r2SCAN predicts that Ni₃Co₅Nb₃ (Cm) (remark: doubtful: it includes the strain energy of another functional's geometry) has an energy of mixing from Nb3Co8 and Nb3Ni8 in the C2/m structure of 43.55 meV/atom.
r2SCAN gives Ni₅Co₃Nb₃ (Cm) (remark: doubtful: it includes the strain energy of another functional's geometry) an energy of mixing from Nb3Co8 and Nb3Ni8 in the C2/m structure of 22.32 meV/atom.